| compound | theory | electronic DOS in a window of about ±0.4 eV centered on the Fermi energy [states/eV per atom] |
|---|---|---|
| 2H-NbS2 | GGA-PBEsol | 0.726 |